Calculated properties

ωB97M-V//ωB97X-D3(BJ) gives gaseous CH2Br (name: bromomethyl radical) an adiabatic IE of 8.56 eV.
LAK + Boltzmann transport with a constant mean free path predicts that CaCdPb (space group P-62m, No. 189) (r2SCAN structure) (remark: not checked against measurements) has a transverse orbital magnetoresistance Δρ/ρ at Bλ = 100 T nm (averaged over three axes) of 2.6 %, a transverse orbital magnetoresistance Δρ/ρ at Bλ = 1000 T nm (averaged over three axes) of 110 %, a longitudinal orbital MR (three-axis average, field × mean free path = 100 T nm) of 0.76 % and a longitudinal orbital MR (three-axis average, field × mean free path = 1000 T nm) of 14 %.
r2SCAN meta-GGA gives a gallium dangling bond back-bonded to three nitrogen atoms near the interface of Al₂O₃ with the (0001) surface of Al₀.₂₅Ga₀.₇₅N (0.9 Å into the Al0.25Ga0.75N from interface 1, the Ga face, (0001), of Al0.25Ga0.75N against Al2O3, total charge 0, reaction: Ga• + H2 → Ga-H + H) (remark: one path at one site in one model; only H's modes are counted; not checked against measurements) a forward-barrier shift from zero-point motion with hydrogen of -0.155 eV, a ΔZPE of the forward barrier for D of -0.110 eV, a zero-point shift of the backward barrier, protium of 0.008 eV, a zero-point correction to the reverse barrier with deuterium of 0.006 eV, a ΔE_ZPE (reaction, H) of -0.164 eV and a zero-point energy contribution to ΔE of reaction, with deuterium of -0.116 eV.
PBE0-D3(BJ)//ωB97X-D3(BJ) gives dissociative electron ionisation of an isolated HfCl₄(NH₃) molecule giving neutral HfCl₃(NH₃), Cl⁺ and 2 outgoing electrons (remark: not checked against measurements) a thermodynamic threshold (T = 0 K) of 18.09 eV.